Computed values

When the reaction O-Si(SiCl3)Cl2* + iPrOH → O-Si(SiCl3)Cl(OiPr)* + HCl (co-reactant's ligand exchange; following O-H* + Si2Cl6 → O-Si(SiCl3)Cl2* + HCl; the grafted Si is bonded to one O of the surface; SiCl3 = trichlorosilyl) on α-cristobalite SiO2(101) with 4.9 single silanols per nm² (1.63 nm² cell) is calculated with transition-state theory on rev-vdW-DF2//r2SCAN+rVV10 (remark: r2SCAN+rVV10 missed its lab check on barriers; a higher saddle may lie on the way), the log10 of the pseudo-first-order rate constant (s⁻¹) for reaction of a free site with the gas at 1 Torr and 100 °C is 2.0, the log10 of the pseudo-first-order rate constant (s⁻¹) for reaction of a free site with the gas at 1 Torr and 200 °C is 1.4, the log10 of the pseudo-first-order rate constant (s⁻¹) for reaction of a free site with the gas at 1 Torr and 300 °C is 1.0, the log10 of the pseudo-first-order rate constant (s⁻¹) for reaction of a free site with the gas at 1 Torr and 400 °C is 0.7, the base-10 log of the elementary-step rate constant, in s⁻¹, from the adsorbed initial state at 100 °C is 4.3 and the base-10 log of the elementary-step rate constant, in s⁻¹, from the adsorbed initial state at 200 °C is 5.8.

When the reaction Si3H8* → SiH3SiHSiH3* + H* on Si-terminated Mo3Si(110) precovered with 8.9 Cl per nm² (1.35 nm² cell) is calculated with harmonic transition-state theory on RPBE//rev-vdW-DF2 (remark: the layer rearranges into a higher form than its reference, and a lower one may exist; the saddle has no imaginary mode on a rigid slab; the barrier may be too low, as DFT didn't follow the whole path; the saddle is mainly another motion than the bond's breaking), the log10(k<sub>rev</sub>/s⁻¹) at 300 °C, per site at unit coverages is -3.4.

When Si(OH)<sub>3</sub>–Ge(GeH<sub>3</sub>)<sub>3</sub> + H2O (aqueous Si–Ge cleavage, SiGe cluster model) (associative reaction in pure water with 3 more waters included explicitly) is calculated with ωB97M-V/SMD//B3LYP-D4 (remark: this method missed its lab check; the change with temperature is unreliable; ωB97M-V's barriers for Ge and SiGe are far above those from measured etch rates), the maximum Gibbs energy rise from the reactants or any minimum to a later transition state at 80 °C is 70.9 kJ/mol, the log10(k<sub>Eyring</sub>/s⁻¹) per bond at 80 °C in pure water is 2.4, the maximum Gibbs energy rise from the reactants or any minimum to a later transition state at 160 °C is 85.6 kJ/mol and the log10(k<sub>Eyring</sub>/s⁻¹) per bond at 160 °C in pure water is 2.6.

We ran G0W0@ωB97X-D3(BJ)//ωB97X-D3(BJ) on gaseous Mg(OH)(dmap) (name: (1-dimethylamino-2-propoxo)(hydroxo)magnesium) (remark: not checked against measurements) and found that its binding energy of occupied level 8, counted from the highest, with levels of like energy grouped is 13.5 eV, its binding energy of occupied level 9, counted from the highest, with levels of like energy grouped is 14.0 eV, its binding energy of occupied level 10, counted from the highest, with levels of like energy grouped is 14.5 eV, its binding energy of occupied level 11, counted from the highest, with levels of like energy grouped is 14.9 eV, its binding energy of occupied level 12, counted from the highest, with levels of like energy grouped is 14.9 eV and its binding energy of occupied level 13, counted from the highest, with levels of like energy grouped is 15.6 eV.

When the Ti vacancy (V<sub>Ti</sub>) in anatase TiO<sub>2</sub> (I4<sub>1</sub>/amd, No. 141) (spin-polarized, total moment 1 μB at charge state -1 and 0 μB at charge state -2, not the lowest-energy structure but a metastable one at charge state -2) is calculated with HSE06 hybrid DFT (remark: one charge is never the lowest (negative U); the host also self-traps holes; such barriers missed their lab check, and real ones can be far lower), the Marcus barrier height for hole trapping at the defect with charge -2 is 0.11 eV.

We ran DD-PBE0 on interstitial H in amorphous In-Ga-Zn oxide (In:Ga:Zn = 1:1:2) (Fermi level at the conduction band minimum, against ½H2) (remark: a learned potential made the glass; the activation energy is too high, to judge by measurements) and found that its sample-to-sample σ of the lowest-site formation energy plus long-range migration barrier, q = +1 is 0.10 eV.

When Mg diffusion along the Σ3 (111)[1-10] symmetric tilt grain boundary in fcc Cu is calculated with r2SCAN meta-GGA (remark: this method missed its lab check), the energy barrier for migration along [1-10] of the pair formed by Mg on a Cu site and a Cu vacancy is 0.76 eV and the energy barrier for migration along [11-2] of the pair formed by Mg on a Cu site and a Cu vacancy is 0.76 eV.

We ran RPBE at r2SCAN's lattice on a Si-for-Al substitution complexed with a Si-for-Al substitution (Si<sub>Al</sub>–Si<sub>Al</sub>) in AlN (charge 0, C1 but nearly Cs symmetry, local vibrational mode: the 2nd highest of 2, mostly of atoms other than the defect's Si and Si, in a phonon gap) (remark: its lab check passed, but had no case like this) and found that its harmonic vibrational frequency is 601 cm^-1.

We ran DD-RSH-CAM on Be on Ge's site in cristobalite-like GeSe2 (I-42d) (remark: a further charge may be stable) and found that its maximum stable charge state is 0.00 e and its lowest charge state that is stable is -2 e.

We ran HSE06 on r2SCAN geometries on C interstitial at an a-type TED in SiC (P6<sub>3</sub>mc, No. 186) (4H, Burgers vector b = 1/3⟨11-20⟩, dislocation line ∥ [0001], (1-100) glide plane, most stable core found, one defect every 10.1 Å along the dislocation) (remark: the same calculation in r2SCAN missed its lab check in Si; may not be converged with the cell's size; a better reconstructed core would probably bind less; may include the metastable core's own relaxation) and found that its binding energy to the dislocation in charge state 0 (positive = attractive) is 8.64 eV and its binding energy to the dislocation in charge state +1 (positive = attractive) is 8.24 eV.

We ran r2SCAN ΔSCF on HSE06 geometries on an O atom (bonded to 3 Al at 1.79 to 1.99 Å; 2.6 Å from the defect's centre; 1.6 Å into the amorphous Al2O3 from the interface at the N face (000-1) of GaN) at interstitial H (charge -1; 3.2 Å into the amorphous Al2O3 from the interface at the N face (000-1) of GaN) in a stack of Al2O3 on GaN(0001) (remark: atoms' shifts narrowly missed their lab check; one small model of the interface; the glass has partly ordered; includes a wider rearrangement of the stack) and found that its O 1s CLS vs. the same atom with the defect absent is -0.81 eV.

We ran r2SCAN meta-GGA on interstitial F at the coincidence interface of tetragonal MoSi2(110) with TiN(001) (most favorable segregation site, 1 solute per 1.06 nm², supercell with 6:12 surface cells, rotation angle 1.7°, in-plane strains in TiN of 2.7% and -3.8%) (remark: an idealized interface, with no sites tried inside the TiN) and found that its minimum F-Si distance from the solute is 1.71 angstrom, its minimum F-Ti distance from the solute is 1.95 angstrom, its minimum F-Mo distance from the solute is 2.21 angstrom, its net Bader charge of the F solute is -0.92 e and its volume of the Voronoi polyhedron around the F solute is 10.8 Å3.

When a loss peak (mostly the Ge-H stretch of GeH bonded to three Ge; the higher in wavenumber of 2 such) in the infrared difference spectrum (after less before, reacting groups only, field normal to the surface, 20 cm-1 line width) of the step B2H6(g) → BH3* + BH3(g) (at two bonded surface atoms (bare Ge and bare Ge)) on otherwise H-terminated Ge(110) (lateral cell size 1.4 nm²) is calculated with r2SCAN+rVV10 (remark: not checked against measurements; the product may have lower forms), the integrated IR intensity of a single line as high as the loss peak, per cell is 3.2 km/mol.

When a Ca-for-Ga substitution (Ca<sub>Ga</sub>) in GaN (0 charge state, S = 1/2, symmetry close to Cs) is calculated with r2SCAN on HSE06 geometries, the total spin population on the Ca atoms is 0.04 electrons, the total spin population on the Ga atoms is -0.03 electrons and the total spin population on the N atoms is 0.99 electrons.

We ran r2SCAN+rVV10 on N<sub>2</sub>H<sub>4</sub> on Si(111) terminated by one Cl atom per surface Si atom (non-dissociative adsorption, θ = 0.87 nm⁻²) (remark: not checked against measurements) and found that its adsorption energy, defined as E(adsorbate/surface) − E(surface) − E(free adsorbate) is -0.22 eV.

When [Hf(C<sub>6</sub>H<sub>5</sub>O)(OH)(H<sub>2</sub>O)<sub>6</sub>]²⁺(aq) (dodecahedral, singlet, ligand bound by 1 phenolic O; ligand, in any protonation state: phenolate) is calculated with ωB97M-V/SMD//B3LYP-D4 with no outer waters, the net atomic charge of hafnium from intrinsic atomic orbitals is 1.74 e, the intrinsic atomic orbital charge on the phenolate ligand is -0.49 e, the mean q<sub>IAO</sub> per H₂O ligand is 0.20 e, the net charge of the coordinated OH group in the intrinsic atomic orbital basis is -0.46 e and the most positive IAO partial charge among the hydrogen atoms is 0.445 e.